Computed values

crystal	space group	theory	result
Sr3Au9In2	Immm, no. 71	DFT-r2SCAN	n(Au 5d) per atom summed over filled states 9.8; normalized first moment of the occupied Au 5d projected density of states about EF -4.42 eV; n(In 5s) per atom summed over filled states 1.5; normalized first moment of the occupied In 5s projected density of states about EF -5.52 eV; n(In 5p) per atom summed over filled states 2.4; normalized first moment of the occupied In 5p projected density of states about EF -3.43 eV
Li2TlSbBr6	R-3, no. 148	r2SCAN+rVV10	n(Br 4p) per atom summed over filled states 5.5; DOS-weighted average of E − E_VBM over occupied Br 4p states -2.42 eV
Rh2VSi	Cmcm	DFT-r2SCAN	n(Rh 4d) per atom summed over filled states 8.3; normalized first moment of the occupied Rh 4d projected density of states about EF -3.32 eV; n(V 3d) per atom summed over filled states 3.7; normalized first moment of the occupied V 3d projected density of states about EF -2.09 eV; n(Si 3p) per atom summed over filled states 2.8; normalized first moment of the occupied Si 3p projected density of states about EF -4.69 eV
HfRhIrCu	Pmmm, no. 47	DFT-r2SCAN	n(Cu 3d) per atom summed over filled states 9.6; normalized first moment of the occupied Cu 3d projected density of states about EF -2.85 eV
BaLa4Cu5O12	P4/m, no. 83	r2SCAN+U	n(Ba 5p) per atom summed over filled states 5.9; DOS-weighted average of E − E_VBM over occupied Ba 5p states -11.74 eV; n(La 5d) per atom summed over filled states 1.2; DOS-weighted average of E − E_VBM over occupied La 5d states -3.14 eV; n(La 4f) per atom summed over filled states 0.2; DOS-weighted average of E − E_VBM over occupied La 4f states -2.02 eV
Au5Ge2Sb2	C2/m	DFT-r2SCAN	n(Sb 5s) per atom summed over filled states 1.8; normalized first moment of the occupied Sb 5s projected density of states about EF -9.36 eV; n(Sb 5p) per atom summed over filled states 3.4; normalized first moment of the occupied Sb 5p projected density of states about EF -3.43 eV
Fr2UTe3O12	R-3m, no. 166	DFT-r2SCAN	n(Te 5p) per atom summed over filled states 1.2; normalized first moment of the occupied Te 5p projected density of states about EF -7.72 eV; n(O 2p) per atom summed over filled states 4.8; normalized first moment of the occupied O 2p projected density of states about EF -4.49 eV
La6Rh2O	P21/c, no. 14	DFT-r2SCAN	n(La 5d) per atom summed over filled states 2.0; normalized first moment of the occupied La 5d projected density of states about EF -1.59 eV; n(La 4f) per atom summed over filled states 0.2; normalized first moment of the occupied La 4f projected density of states about EF -1.79 eV; n(Rh 4d) per atom summed over filled states 8.3; normalized first moment of the occupied Rh 4d projected density of states about EF -2.65 eV
YMnCuGe2	I-4m2	DFT-r2SCAN	n(Ge 4s) per atom summed over filled states 1.4; normalized first moment of the occupied Ge 4s projected density of states about EF -9.42 eV; n(Ge 4p) per atom summed over filled states 3.3; normalized first moment of the occupied Ge 4p projected density of states about EF -3.48 eV
MnScCr2Se6	R3, no. 146	DFT-r2SCAN	n(Mn 3d) per atom summed over filled states 5.3; normalized first moment of the occupied Mn 3d projected density of states about EF -3.51 eV; n(Sc 3d) per atom summed over filled states 1.7; n(Cr 3d) per atom summed over filled states 4.7; normalized first moment of the occupied Cr 3d projected density of states about EF -2.50 eV; n(Se 4p) per atom summed over filled states 4.7
In2Ga4Al	Cmmm	DFT-r2SCAN	n(In 5s) per atom summed over filled states 1.2; normalized first moment of the occupied In 5s projected density of states about EF -4.76 eV; n(In 5p) per atom summed over filled states 1.7; normalized first moment of the occupied In 5p projected density of states about EF -3.67 eV; n(Ga 4s) per atom summed over filled states 1.3; normalized first moment of the occupied Ga 4s projected density of states about EF -5.13 eV
Y3CrB7	Cmcm, no. 63	DFT-r2SCAN	n(Y 4d) per atom summed over filled states 2.0; normalized first moment of the occupied Y 4d projected density of states about EF -2.97 eV; n(Cr 3d) per atom summed over filled states 4.9; normalized first moment of the occupied Cr 3d projected density of states about EF -2.17 eV; n(B 2p) per atom summed over filled states 2.5; normalized first moment of the occupied B 2p projected density of states about EF -3.54 eV